Computed values

When TiO2 (anatase, I41/amd) is measured, the ionisation energy is 7.3 eV (valence band maximum relative to vacuum). According to HSE06, a (010)-oriented surface of brookite (titanium(IV) oxide) (9.2 Å slab) has an ionization potential (IP) of 8.93 eV.
According to PBEsol+U, TiNa$_2$O$_3$(001) (space group C2/c) (7.5 Å slab) has an ionization potential (IP) of 4.75 eV.
At the MGGAC level, a sheet of PoHgSe2 (space group C2/m) (2 layers) shows an ionization potential (IP) of 5.35 eV.
According to r2SCAN, the (100) surface of Li2HgSiSe4 (space group I-42m) (8.6 Å film) has an ionization potential (IP) of 5.06 eV.
At the HSE06 level, indium sesquitelluride(10$\bar{1}$1) (space group R$\bar{3}$c) (12.2 Å slab) shows an ionization potential (IP) of 5.50 eV.
At the HISS level, a 2D form of ZnSnTe$_2$ (space group P6$_3$mc) (1-layer) (remark: doubtful) shows an ionization potential (IP) of 6.46 eV.
At the optB86b-vdW level, a sheet of Ag2WSe4 (space group I-42m) (2 layers) shows an ionization potential (IP) of 5.25 eV.
According to PBEsol+D3(BJ), a 2D form of NaCN$_4$H$_3$O (space group Pmma) (1-layer) has an ionization potential (IP) of 6.46 eV.
According to MS-PBEl, Na$_4$OI$_2$(100) (space group I4/mmm) (11.6 Å slab) has an ionization potential (IP) of 4.26 eV.
According to BEEF-vdW, LaCaAsSe(11$\bar{2}$0) (space group R3m) (10.7 Å slab) has an ionization potential (IP) of 4.01 eV.
According to vdW-DF-cx, TaCsSBr$_4$(100) (space group C2) (5.6 Å slab) has an ionization potential (IP) of 6.59 eV.
According to HSE06, AlGa$_4$P$_3$As$_2$(11$\bar{2}$0) (space group R3m) (7.8 Å slab) has an ionization potential (IP) of 5.74 eV.
At the r2SCAN+D3(BJ)-ATM level, CuYOSe(100) (space group P4/nmm) (9.6 Å slab) shows an ionization potential (IP) of 3.73 eV.
According to HISS, MgCa$_2$Se$_3$(100) (space group Immm) (4.0 Å slab) has an ionization potential (IP) of 5.70 eV.
At the optB88-vdW level, a 2D form of NbSeSI$_2$ (space group P$\bar{1}$) (1-layer) shows an ionization potential (IP) of 5.43 eV.
At the HISS level, chalcopyrite lithium aluminum ditelluride(110) (20.2 Å slab) shows an ionization potential (IP) of 6.51 eV.